Calculated properties

Crystal	Space group	Method	Remark	Result
In2PbBr2I2	C2/m	M05	-	computed minimum direct band gap 3.103 eV
silver(I) hexafluoroantimonate	R-3	DFT-PBEsol	doubtful	lattice parameter a 5.687 Å; c lattice constant 15.14 Å